DFT results

## InGaZnO4 (R3m) containing 3.1×10²¹ cm⁻³ of Ti_In defects (25% of In sites), crystal with separate Ga and Zn layers, neutral dopants in a periodic supercell, undoped r2SCAN lattice parameters, without SOC
TASK on r2SCAN geometries results
remark: not checked against measurements; dopant states pin the Fermi level, so the carrier count is an estimate
mean energy of the lowest majority-spin Ti d level in the conduction band (above the valence band edge): 3.20 eV
bottom of the lowest majority-spin Ti d level in the conduction band (above the valence band edge): 2.87 eV
top of the lowest majority-spin Ti d level in the conduction band (above the valence band edge): 3.26 eV
electron filling of the lowest-lying majority-spin titanium d level within the conduction band: 96 %
share on Ti of the lowest majority-spin Ti d level in the conduction band: 88 %